Simulation summary

crystal & space group & system & functional & remark & result \\
\hline
MnScAsO & No. 129 & - & r2SCAN & - & average DOS within approximately ±0.4 eV of the Fermi level 0.420 states/eV per atom; degree of spin polarisation around E$_{F}$ -7.07 %; maximum spin magnetic moment on a single atom 2.207 μ_B \\
In$_{3}$PtSc$_{4}$ & No. 123 & (110) facet, t$_{film}$ = 11.4 Å & MACE-MPA-0 (machine-learned potential) & - & surface energy per unit area 0.98 J/m^2 \\
TaZrHfTe$_{4}$Se$_{2}$ & No. 8 & - & PET-OMat-S (machine-learned potential) & doubtful: it includes the strain energy of another functional's geometry & ΔE$_{mix}$ vs. Cm HfZrTaTe$_{6}$ and Cm HfZrTaSe$_{6}$ 0.925 meV atom⁻¹ \\
Al$_{2}$Au$_{4}$ScCa & No. 166 & neutral $\mathrm{Sc_{Ca}}$ defect, 32-atom supercell & MN15-L & - & average DOS within approximately ±0.4 eV of the Fermi level 0.391 states/eV per atom \\
Zr$_{3}$HfO$_{8}$ & No. 121 & - & PBEsol & - & V/N 11.0 Å³/atom \\
Al$_{8}$Cr & No. 139 & neutral $\mathrm{V_{Al}}$ defect (next to 10 Al and 2 Cr), supercell of 27 atoms, under chromium-rich conditions & r2SCAN & - & ΔE$_{f}$ 0.81 eV \\
Ru$_{2}$HfGe & No. 225 & (110) facet, t$_{film}$ = 8.8 Å & HSE12s & doubtful: it includes the strain energy of another functional's geometry & surface energy per unit area 2.50 J/m^2 \\
Co5BSi2 & I4/mcm & (101) surface, 5.8 Å film & PBEsol & - & surface energy per unit area 2.44 J/m^2 \\